Computed values

## LaMgZn<sub>4</sub> in P6/mmm, No. 191
DFT (r2SCAN) results
free-carrier plasma energy without interband screening: 4.74 eV
lowest unscreened intraband plasma energy over electric-field directions: 3.66 eV
lowest plasmon energy: 12.50 eV
localised surface plasmon Q factor (−ε<sub>1</sub>/ε<sub>2</sub>) for 633 nm light: 0.03
fraction of incident sunlight absorbed by an opaque specimen: 37 %
visible transmittance T<sub>vis</sub> at a film thickness of 10 nm: 23 %

## ZnSc<sub>4</sub>N<sub>2</sub>S in P-6m2, No. 187
DFT (r2SCAN) results
free-carrier plasma energy without interband screening: 2.86 eV
lowest unscreened intraband plasma energy over electric-field directions: 1.42 eV
lowest plasmon energy: 13.99 eV
fraction of incident sunlight absorbed by an opaque specimen: 55 %
visible transmittance T<sub>vis</sub> at a film thickness of 10 nm: 50 %
width of the hyperbolic frequency range: 0.00 eV

## ZnGa4Sn in C2/m
DFT (r2SCAN) results
free-carrier plasma energy without interband screening: 6.37 eV
lowest unscreened intraband plasma energy over electric-field directions: 5.51 eV
lowest plasmon energy: 13.33 eV
localised surface plasmon Q factor (−ε<sub>1</sub>/ε<sub>2</sub>) for 633 nm light: 1.2
fraction of incident sunlight absorbed by an opaque specimen: 16 %
visible transmittance T<sub>vis</sub> at a film thickness of 10 nm: 10 %

## YMgGa<sub>4</sub> in Immm, No. 71
DFT (r2SCAN) results
free-carrier plasma energy without interband screening: 4.96 eV
lowest unscreened intraband plasma energy over electric-field directions: 3.84 eV
lowest plasmon energy: 13.92 eV
localised surface plasmon Q factor (−ε<sub>1</sub>/ε<sub>2</sub>) for 633 nm light: 0.11
fraction of incident sunlight absorbed by an opaque specimen: 36 %
visible transmittance T<sub>vis</sub> at a film thickness of 10 nm: 13 %

## La2In3 in Fdd2
DFT (r2SCAN) results
free-carrier plasma energy without interband screening: 2.06 eV
lowest unscreened intraband plasma energy over electric-field directions: 1.54 eV
lowest plasmon energy: 11.57 eV
localised surface plasmon Q factor (−ε<sub>1</sub>/ε<sub>2</sub>) for 633 nm light: 0.10
fraction of incident sunlight absorbed by an opaque specimen: 44 %
visible transmittance T<sub>vis</sub> at a film thickness of 10 nm: 25 %

## C14 Laves phase ScTc2 in P63/mmc
DFT (r2SCAN) results
free-carrier plasma energy without interband screening: 4.39 eV
lowest unscreened intraband plasma energy over electric-field directions: 4.33 eV
lowest plasmon energy: 10.36 eV
localised surface plasmon Q factor (−ε<sub>1</sub>/ε<sub>2</sub>) for 633 nm light: 0.27
fraction of incident sunlight absorbed by an opaque specimen: 33 %
visible transmittance T<sub>vis</sub> at a film thickness of 10 nm: 16 %

## ZrTaRu in Cmcm, No. 63
DFT (r2SCAN) results
free-carrier plasma energy without interband screening: 4.58 eV
lowest unscreened intraband plasma energy over electric-field directions: 3.27 eV
lowest plasmon energy: 15.31 eV
fraction of incident sunlight absorbed by an opaque specimen: 41 %
visible transmittance T<sub>vis</sub> at a film thickness of 10 nm: 13 %
width of the hyperbolic frequency range: 0.00 eV

## La<sub>8</sub>Ge<sub>3</sub>SbTe<sub>4</sub> in R-3m, No. 166
r2SCAN+rVV10 results
free-carrier plasma energy without interband screening: 2.35 eV
lowest plasmon energy: 0.60 eV
width Δ(ħω) of the transparency band above the plasmon: 0.06 eV
fraction of incident sunlight absorbed by an opaque specimen: 65 %
visible transmittance T<sub>vis</sub> at a film thickness of 10 nm: 45 %
width of the hyperbolic frequency range: 0.00 eV